r2SCAN+U predicts that Fe₃OF₇ (Cc, No. 9) has a hole effective mass along the b axis of 4.9 m₀ and a hole effective mass m_h* at 2° from [100] of 7.2 m₀.

r2SCAN+rVV10 predicts that MgCa₃N₂ (C2/m, No. 12) has an enthalpy of formation of -0.85 eV/atom.

r2SCAN+rVV10 gives ZrCe₂Rb₂Se₆ (C2/m, No. 12) a m_e* along b of 0.86 m₀, an electron effective mass m* along a direction tilted 20° from the reciprocal axis a* of 1.2 m₀ and an electron effective mass at 13° from [101̄] of 2.4 m₀.

DFT-r2SCAN predicts that Cr3Mn (Immm) has an ε_1 at 633 nm of 7.1 and an ε_2 at 633 nm of 14.

r2SCAN+rVV10 gives BiCaKBr₆ (P3̄1c, No. 163) a mean Bader atomic volume of potassium of 22.3 Å³, a mean Bader atomic volume of calcium of 13.7 Å³, a mean Bader atomic volume of bismuth of 21.9 Å³ and a mean Bader atomic volume of bromine of 43.2 Å³.

r2SCAN+rVV10 gives C₂₂H₃₄Co₂N₂O₂₀ (P1̄, No. 2) an energy above the convex hull of 109 meV/atom, an E_coh of 4.74 eV/atom and a calculated density of 1.84 g cm⁻³.

DFT-r2SCAN predicts that Pr5B2C5 (P4/ncc) has a ⟨q_Bader⟩(Pr) of 1.66 e, a ⟨q_Bader⟩(B) of 1.53 e and a ⟨q_Bader⟩(C) of -2.27 e.

r2SCAN+rVV10 predicts that PuH₂Br₆ (C2/c, No. 15) has an electron DOS mass m_de of 14 m₀, a 300 K effective density of conduction-band states N_C of 1.3e+21 cm⁻³, a gap to the next-higher conduction band in the same spin channel of 0.00 eV, an effective mass of holes of 9.1 m₀, an effective hole mass for density of states calculations of 11 m₀ and a 300 K effective density of valence-band states N_V of 8.7e+20 cm⁻³.

r2SCAN+U gives V₂FeAg₃O₈ (C2/c, No. 15) an electric field gradient V_zz at Fe of 1.77 ×10²¹ V/m², a η_Q(Fe) of 0.96, an electric field gradient V_zz at V of -1.73 ×10²¹ V/m², a η_Q(V) of 0.89, a magnitude of the V quadrupole coupling constant of 2.18 MHz and a highest ν_NQR(V) of 0.427 MHz.

DFT-r2SCAN predicts that Ce5YN6 (C2/m) has a closest Y–N contact distance of 2.49 Å and a closest Ce–N contact distance of 2.51 Å.

DFT-r2SCAN gives V₃Ti₃C (Fd3̄m, No. 227) a volume dependence of the magnetic moment, ∂ln m/∂ln V of 8.88 and a modulus of hydrostatic compression of 156 GPa.

DFT-r2SCAN predicts that Pu₂AgNa₃S₆ (C2/m, No. 12) has a magnitude of m_s(Pu) with SOC of 3.85 μ_B and a total spin mag. moment incl. SO coupling of 7.73 μB per formula unit.